the Sr-Ag compound Sr2Ag (I4/mcm, No. 140) was studied in rev-vdW-DF2, where its density of states N(E) averaged over approximately E_F ± 0.2 eV equals 0.845 states/eV per atom.

Within PBEsol, the Gd-Ga-Al compound GdGaAl3 (Fmm2, No. 42) is found to have a density of states N(E) averaged over approximately E_F ± 0.4 eV of 0.772 states/eV per atom, a spin polarization near E_F of -42.59 %, a Γ-point frequency of the computational cell's topmost phonon branch of 391.7 cm^-1 and a largest on-site spin moment of 6.947 Bohr magnetons.

the Ti-Nb compound Ti5Nb (P6/mmm, No. 191) was studied in PBEsol, where its average volume per atom equals 16.7 Å³/atom.

As2 B1 Ga2 Sb1 (Imm2, No. 44) was studied in PET-OMat-S+D3(BJ) (machine-learned potential), where its average volume per atom equals 21.1 Å³/atom.

Within r2SCAN, In6GaP4As3 (R3m) is found to have a hole effective mass (harmonic mean over directions) of 0.111 m0.

Pt3Ag (I4/mmm) was studied in PBEsol, where its bulk resistivity at room temperature equals 17.6 μΩ cm.

Within r2SCANh, Li4SrP2 (lithium strontium phosphide) (R-3m, No. 166) is found to have a calculated band-gap energy of 1.83 eV.

Within LDA, Nb2WRuC4 (niobium tungsten ruthenium carbide) (P3m1, No. 156) is found to have a calculated band-gap energy of 0.00 eV.

Within HSEsol, ordered Cs0.5Rb1.5S (P-4m2, No. 115) is found to have a θ_D from the mean sound velocity of 150.4 K.

MoSi2C3 (P3m1) was studied in PBEsol, where its lowest optical phonon frequency at Γ (imaginary shown as negative) equals 119.5 cm^-1.

Within PBEsol, C1 Hf2 N2 V2 (Imm2, No. 44) is found to have a lowest optical phonon frequency at Γ (imaginary shown as negative) of 125.4 cm^-1, a λ of 0.591 and an electron mean free path at room temperature of 2.154 nm.

Within HSE06, NiPd2Zn (Fm-3m) is found to have a lowest optical phonon frequency at Γ (imaginary shown as negative) of 169.2 cm^-1.

Within evGW+BSE, B1 H1 S1 (P21/m, No. 11) (constrained to the BSF lattice) is found to have a binding energy of the first direct exciton of 1.399 eV and a refractive index n at 589 nm with electron-hole interaction of 1.807.

In8SnPb (C2/m) (-2.4% biaxial strain in the (010) plane, other dimensions held) was studied in PBEsol, where its density of states N(E) averaged over approximately E_F ± 0.2 eV equals 0.430 states/eV per atom, its strain-induced change in total energy equals 9.753 meV/atom and its mean in-plane stress (negative in compression) equals -2.671 GPa.

Within HISS, the Nb-Mo-Al compound Nb4MoAl (P4/mmm, No. 123) is found to have a lowest optical phonon frequency at Γ (imaginary shown as negative) of 99.12 cm^-1.

Within r2SCAN, Ga5In3N8 (P3m1) (remark: without LO-TO splitting) is found to have a highest-frequency Γ mode without LO–TO splitting of 725 cm^-1.

Within r2SCAN+D3(BJ), Sb2S2Se (R3m) is found to have a ΔH_f of -0.30 eV/atom.

the Ti-Mo compound TiMo3 (P4/nmm, No. 129) was studied in LDA, where its average volume per atom equals 15.0 Å³/atom.

Within SevenNet-l3i5 (machine-learned potential), LaTiPt2Ge2 (lanthanum titanium platinum germanide) (P-3m1, No. 164) is found to have an elastic stiffness constant C44 of 19.94 GPa, a Hill-averaged Poisson ratio of 0.400, a longitudinal sound velocity v_l (polycrystalline) of 3.816 km/s, a transverse elastic wave velocity in the polycrystal of 1.559 km/s and a θ_D from the mean sound velocity of 195.2 K.

Within r2SCAN, K2TaNbO6 (potassium tantalum niobium oxide) (Imm2, No. 44) (+2% (010) biaxial strain, out-of-plane dimension fixed) is found to have a lowest optical phonon frequency at Γ (imaginary shown as negative) of 110.4 cm^-1, an average ε_∞ of 4.599 and a static refractive index n(0) averaged over directions of 2.144. In the lab, KTa0.5Nb0.5O3 (alloy) shows a refractive index of 2.275 (film, at 488 nm).

Within PBEsol, Li2Ba2BiAs (lithium barium bismuth arsenide) (P-6m2, No. 187) (remark: doubtful: two programs disagree under PBEsol) is found to have a κ_l,avg (300 K) of 1.340 W/m-K, a phonon thermal conductivity perpendicular to the c-axis at room temperature of 1.474 W/m-K and a mean phonon thermal conductivity κ_ph at room temperature, excluding phonon-isotope scattering of 1.358 W/m-K.

HfPtSi (hafnium platinum silicide) (F-43m, No. 216) (at 5 gigapascals) was studied in HSE06, where its calculated minimum direct energy gap equals 2.762 eV.

the Nb-Co-Mo compound NbCoMo4 (Cmm2, No. 35) was studied in r2SCAN, where its average volume per atom equals 15.1 Å³/atom.

In2SnTeO8 (Cmmm) (at 6 GPa) was studied in PBEsol (remark: without LO-TO splitting), where its highest-frequency Γ mode without LO–TO splitting equals 766 cm^-1.

Within HSE06, YMnAl2 (Cmcm) is found to have a magnetic moment of 0.90 Bohr magnetons per atom.

Within SevenNet-l3i5 (machine-learned potential), MgLa3O (magnesium lanthanum oxide) (Pm-3m, No. 221) is found to have a longitudinal sound velocity v_l (polycrystalline) of 3.792 km/s, a transverse elastic wave velocity in the polycrystal of 1.838 km/s and a θ_D from the mean sound velocity of 205.5 K.

Mn6GaSn2Si3 (manganese gallium tin silicide) (Cmmm, No. 65) (at 16 gigapascals) was studied in HSE03 (remark: doubtful: the cell isn't fully relaxed), where its density of states N(E) averaged over approximately E_F ± 0.4 eV equals 0.396 states/eV per atom, its spin polarization near E_F equals -43.08 % and its largest on-site spin moment equals 2.975 Bohr magnetons.

Within PBEsol, Cu2ZnI4 (copper zinc iodide) (P-42m, No. 111) (remark: doubtful) is found to have an electron band mass of 0.22 m0.

C3 Ge1 Si4 (Pmm2, No. 25) (at 6 gigapascals) was studied in HSE06 (remark: doubtful: the cell isn't fully relaxed), where its average volume per atom equals 11.8 Å³/atom.

Within PBEsol, the Zr-Co compound Zr5Co (P4/mmm, No. 123) ([100]–[001] shear strain: +1.5%) is found to have a lowest optical phonon frequency at Γ (imaginary shown as negative) of 59.11 cm^-1.

the Nb-Pd compound Nb2Pd (Fmmm, No. 69) (under biaxial strain of +1% in the (100) plane) was studied in OFR2, where its density of states N(E) averaged over approximately E_F ± 0.2 eV equals 0.727 states/eV per atom, its ⟨v_F⟩ equals 5.053 10⁵ m/s, its strain-induced change in total energy equals 1.581 meV/atom and its mean in-plane stress (negative in compression) equals 1.683 GPa.

AgCuSb (silver copper antimonide) (F-43m, No. 216) (under biaxial strain of -3% in the (001) plane) was studied in HSE06, where its calculated band-gap energy equals 0.00 eV.